With r2SCAN, we obtain for the neutral Li interstitial in ordered CdS0.2Se0.8 [#44] (cell size N_atoms = 30) a calculated widest gap near the Fermi level of 1.095 eV and a calculated gap between filled and empty levels of 0.000 eV.
With rev-vdW-DF2, we obtain for a two-dimensional crystal of ordered Sn0.5Ge0.5Se [#26] (2-layer) a cleavage energy of 0.54 J/m².
Calculations on a slab cut parallel to the (10-10) plane of GaAs (slab thickness of about 10 Å) with HSE06@PBE yield an electron affinity of 3.65 eV.
Calculations on the (10-10) surface of lonsdaleite (C) [P63/mmc] (4.4 Å film, hydrogen-capped) with PBE yield an ionization energy of 3.64 eV.